DFT results

With r²SCAN, we obtain for Ga$_{2}$IrSr [Pmmn, No. 59] a states at the Fermi level of 0.48 per eV per atom. Calculations on Y3MnRh8 [R3m, No. 160] with r²SCAN yield a states at the Fermi level of 0.57 per eV per atom.